Task: estimate the rev-vdW-DF2//r2SCAN+rVV10 result for the reaction Mo(cht)(CO)3 → Mo(cht)(CO)2* + CO (Mo(cht)(CO)3 = tricarbonyl(cycloheptatriene)molybdenum) at a full inhibitor layer of aniline (bound by aniline + OH* → C6H6N* + H2O; 4.5 per nm²), less one molecule per cell, on a-Al$_2$O$_3$ slab with 7.2 surface OH per nm² (simulation cell cross-section 1.11 nm²) (remark: not checked against measurements; from a constrained structure, not a true saddle; one patch of a glass that a learned potential made; the slab has a lower form).
Answer: saddle-point energy relative to the isolated reactants 4.34 eV, E$_a$ from the adsorbed state 4.94 eV and TS energy on the inhibited surface relative to that on the uninhibited surface, each at its best site 3.91 eV

Task: estimate the rev-vdW-DF2//r2SCAN+rVV10 result for the reaction Ru(chd)(CO)3 → Ru(chd)(CO)2* + CO (Ru(chd)(CO)3 = tricarbonyl(1,3-cyclohexadiene)ruthenium) at a full inhibitor layer of butylphosphonic acid (bound by BuPO3H2 + OH* → PC4H10O3* + H2O; 3.4 per nm²) on amorphous SiO2 with 4.1 OH per nm² (1.45 nm² cell) (remark: not checked against measurements; from a constrained structure, not a true saddle; one patch of a glass that a learned potential made; the slab has a lower form).
Answer: saddle-point energy relative to the isolated reactants 3.71 eV, E$_a$ from the adsorbed state 4.38 eV and TS energy on the inhibited surface relative to that on the uninhibited surface, each at its best site 2.71 eV

Task: estimate the HSE06-D3(BJ)//r2SCAN+rVV10 result for the reaction O-H* + MoCl5 → O-MoCl4* + HCl at a full inhibitor layer of aniline (bound by aniline + OH* → C6H6N* + H2O; 4.2 per nm²) on a-HfO$_2$ slab with 6.7 surface OH per nm² (simulation cell cross-section 1.19 nm²) (remark: not checked against measurements; one patch of a glass that a learned potential made).
Answer: saddle-point energy relative to the isolated reactants 1.34 eV, TS energy on the inhibited surface relative to that on the uninhibited surface, each at its best site 3.70 eV, energy change of reaction from isolated reactants to adsorbed products -0.14 eV and net reaction energy with reactants and products at infinite separation 0.29 eV

Q: What does optB88-vdW//r2SCAN+rVV10 give for the reaction [C5H6O2]H* + Ta(NMe2)5 → [C5H6O2]Ta(NMe2)4* + HNMe2 (Ta(NMe2)5 = pentakis(dimethylamido)tantalum) at a full inhibitor layer of acetylacetone (enol) (bound by Hacac → C5H7O2* + ½ H2; 2.5 per nm²), less one molecule per cell, on bare Ru(0001) surface (simulation cell cross-section 1.57 nm²) (remark: not checked against measurements)?
A: The saddle-point energy relative to the isolated reactants is -0.64 eV, the E$_a$ from the adsorbed state is 0.63 eV, the energy change of reaction from isolated reactants to adsorbed products is -1.62 eV and the net reaction energy with reactants and products at infinite separation is -0.75 eV.

Q: What does rev-vdW-DF2//r2SCAN+rVV10 give for the reaction [C11H19O2]* + Ru(tmm)(CO)3 → [C11H19O2]Ru(tmm)(CO)2* + CO (Ru(tmm)(CO)3 = tricarbonyl(trimethylenemethane)ruthenium) at a full inhibitor layer of 2,2,6,6-tetramethyl-3,5-heptanedione (enol) (bound by Hthd + NH2* → C11H19O2* + NH3; 1.7 per nm²), less one molecule per cell, on amorphous Si$_3$N$_4$ surface with 4.3 NH$_2$ nm⁻² and 4.3 NH nm⁻² (simulation cell cross-section 1.16 nm²) (remark: not checked against measurements; an unconfirmed saddle; its edge-sharing tetrahedra may be unusually reactive; one patch of a glass that a learned potential made; the reference layer relaxed to a lower form; the slab has a lower form)?
A: The saddle-point energy relative to the isolated reactants is 1.58 eV and the E$_a$ from the adsorbed state is 2.20 eV.

Task: estimate the RPBE//r2SCAN+rVV10 result for the reaction C3H9Si* + H2O → C3H10OSi + H* at a full inhibitor layer of chlorotrimethylsilane (bound by SiMe3Cl → SiC3H9* + Cl*; 2.0 per nm²) on bare W(110) (1.48 nm² cell) (remark: r2SCAN+rVV10 missed its lab check on layers' densities and losses; a higher saddle may lie on the way).
Answer: saddle-point energy relative to the isolated reactants 0.88 eV and largest barrier from a minimum on the path itself 1.35 eV

Task: estimate the r2SCAN+rVV10 result for the reaction Si-Si + H2O → Si-OH + H-Si of one molecule with one Si-Si bond in SiN:H (Si-rich, amorphous, H content 13 at.%, model Si$_{52}$N$_{56}$H$_{16}$) (at one 2.26 Å Si–Si bond selected for a low-lying TS, attacked centre linked to 3 N and 1 Si, leaving centre to 3 N and 1 Si with its back bonds at 96°, 109° and 122° to that bond) (remark: barely checked against measurements; the glass is a bond-switching model; probably about 0.2 eV too low, to judge by coupled cluster on molecules; the highest of 2 saddles).
Answer: TS energy (relative to the isolated molecule and bare glass) 0.80 eV and reaction barrier measured from the molecule's most stable state beside the bond 1.42 eV

Q: What does rev-vdW-DF2//r2SCAN+rVV10 give for the reaction Si-H* + Ru(EtCp)2 → Si-Ru(EtCp)* + EtCpH (Ru(EtCp)2 = bis(ethylcyclopentadienyl)ruthenium) on H-terminated 4H-SiC(0001) (one H per surface Si atom) (simulation cell cross-section 0.98 nm²) (remark: r2SCAN+rVV10 missed its lab check on barriers; a lower path may exist; on the hexagonally stacked one of this polytype's two terraces; the saddle covers only part of the step; the saddle may be that of another motion)?
A: The saddle-point energy relative to the isolated reactants is 2.66 eV.

Q: What does r2SCAN on r2SCAN+rVV10 geometries give for the reaction Si-N + H2S → Si-SH + H-N of one molecule with one Si-N bond in amorphous Si$_{44}$N$_{62}$H$_{26}$ (a model of SiN:H at 20 at.% H concentration) (one typical bond, r = 1.75 Å, θ(Si–N–Si) = 112°/124° to it, nearest neighbors of attacked Si: 4 N, of leaving N: 3 Si) (remark: barely checked against measurements; the glass is a bond-switching model; other bonds change too; probably about 0.2 eV too low, to judge by coupled cluster on molecules; the attacked bond doesn't fully break)?
A: The TS energy (relative to the isolated molecule and bare glass) is 6.34 eV and the reaction barrier measured from the molecule's most stable state beside the bond is 5.12 eV.

Task: estimate the rev-vdW-DF2//r2SCAN+rVV10 result for the reaction RuO4 → RuO4* (between the inhibitors) at a full inhibitor layer of butanoic acid (bound by nPrCOOH → C4H7O2* + ½ H2; 6.1 per nm²), less one molecule per cell, on bare Cu(111) surface (simulation cell cross-section 1.48 nm²) (remark: not checked against measurements; the inhibitors move aside, over an unknown barrier; the top may be a constrained point on the way into the layer).
Answer: saddle-point energy relative to the isolated reactants -0.35 eV

Q: What does optB88-vdW//r2SCAN+rVV10 give for the reaction Mo(NtBu)2(NMe2)2 → Mo(NtBu)2(NMe2)* + NMe2* (Mo(NtBu)2(NMe2)2 = bis(tert-butylimido)bis(dimethylamido)molybdenum) at a full inhibitor layer of 3-hexyne (bound by hexyne → C6H9* + ½ H2; 2.8 per nm²), less one molecule per cell, on bare TiN(100) (1.78 nm² cell) (remark: not checked against measurements; from a constrained structure, not a true saddle)?
A: The saddle-point energy relative to the isolated reactants is 0.26 eV, the E$_a$ from the adsorbed state is 1.58 eV and the TS energy on the inhibited surface relative to that on the uninhibited surface, each at its best site is 2.88 eV.

Q: What does rev-vdW-DF2//r2SCAN+rVV10 give for the reaction Mo(NMe2)4 → Mo(NMe2)3* + NMe2* (Mo(NMe2)4 = tetrakis(dimethylamido)molybdenum) at a full inhibitor layer of aniline (bound by aniline → C6H6N* + ½ H2; 2.6 per nm²), less one molecule per cell, on bare Mo(110) surface (simulation cell cross-section 1.54 nm²) (remark: not checked against measurements; an unconfirmed saddle)?
A: The saddle-point energy relative to the isolated reactants is 0.43 eV and the TS energy on the inhibited surface relative to that on the uninhibited surface, each at its best site is 4.27 eV.

Q: What does rev-vdW-DF2//r2SCAN+rVV10 give for the reaction AsH2C(CH3)3(g) → AsHC(CH3)3* + H* (dissociative adsorption) at two neighbouring rebonded atoms at a step's foot (bare Si and bare Si) on clean Si(001)-2×1 with rebonded SB steps (4.73 nm² cell) (remark: r2SCAN+rVV10 missed its lab check on barriers; the steps were kept buckled, though a level form with spins is lower in some methods)?
A: The energy of the transition state above the separated reactants is -1.21 eV.

Q: What does PBE0-D3(BJ) on r2SCAN+rVV10 geometries give for the reaction Si-N + H2O → Si-OH + H-N of one molecule with one Si-N bond in non-crystalline SiCN hydrogenated to 39 at.% H (cell formula Si$_{36}$N$_{22}$C$_{28}$H$_{54}$) (lowest value found among bonds of this type) (remark: barely checked against measurements; the glass is a bond-switching model; probably about 0.2 eV too low, to judge by coupled cluster on molecules)?
A: The TS energy (relative to the isolated molecule and bare glass) is 0.41 eV.

Task: estimate the rev-vdW-DF2//r2SCAN+rVV10 result for the reaction [C4H9S]* + MoO2Cl2 → Cl* + [C4H9S]MoO2Cl at a full inhibitor layer of butanethiol (bound by BuSH + OH* → C4H9S* + H2O; 4.1 per nm²), less one molecule per cell, on amorphous MoO3 with 4.1 OH per nm² (a model of molybdenum's native oxide) (1.46 nm² cell) (remark: not checked against measurements; from a constrained structure, not a true saddle; one patch of a glass that a learned potential made).
Answer: saddle-point energy relative to the isolated reactants 0.35 eV and E$_a$ from the adsorbed state 1.17 eV

Q: What does ωB97M-V//r2SCAN+rVV10 give for the reaction [C5H5N]H* + HfCl4 → [C5H5N]HfCl3* + HCl at a full inhibitor layer of pyridine (bound by pyridine + H* → C5H6N*; 1.4 per nm²), less one molecule per cell, on amorphous TiO2 with 4.1 OH per nm² (1.46 nm² cell) (remark: not checked against measurements; one patch of a glass that a learned potential made)?
A: The saddle-point energy relative to the isolated reactants is 0.49 eV, the E$_a$ from the adsorbed state is 3.02 eV and the net reaction energy with reactants and products at infinite separation is -0.27 eV.

Q: What does rev-vdW-DF2 on r2SCAN+rVV10 geometries give for the reaction Si-O + NH3 → Si-NH2 + H-O of one molecule with one Si-O bond in porous low-k organosilicate glass (SiCOH) with two methyl groups per three Si atoms (simulated as Si$_{27}$C$_{18}$O$_{45}$H$_{54}$) (lowest value found among bonds of this type) (remark: barely checked against measurements; the glass is a bond-switching model; probably about 0.2 eV too low, to judge by coupled cluster on molecules)?
A: The TS energy (relative to the isolated molecule and bare glass) is 0.87 eV.

Task: estimate the r2SCAN+rVV10 result for the reaction Si-H + HF → Si-F + H2 of one molecule with one Si-H bond in silicon (amorphous, hydrogenated, 10 at.% H, cell formula H$_{12}$Si$_{108}$) (at one 1.49 Å bond picked for a low transition state, with the attacked Si bonded to H at 1.49, H at 1.49, Si at 2.30 and Si at 2.30 Å, and the leaving H to Si at 1.49 Å, the 2nd of 2 such) (remark: barely checked against measurements; a learned potential made the glass; other bonds change too; some cells of the glass have a lower form; probably about 0.2 eV too low, to judge by coupled cluster on molecules; the highest of 2 saddles).
Answer: TS energy (relative to the isolated molecule and bare glass) 1.04 eV